ScCdGa (space group P-6m2), on the lattice of ScAgGa | OFR2 | spectral reflectance at 589 nm 49.11 % | RI at 589 nm 3.079 | optical constant k at λ = 589 nm 2.750 | RI at 193 nm 0.797 | optical constant k at λ = 193 nm 2.260
Ag6Au2In (space group Immm), on the lattice of Cu2Ag6In | r²SCAN | near-Fermi-level density of states (DOS, window half-width ≈ 0.2 eV) 0.256 states/eV per atom